| Compound | Space group | Functional | K_0 [GPa] |
|---|---|---|---|
| CdHg2ZnS4 | Amm2, No. 38 | Stillinger-Weber (force field) | 67 |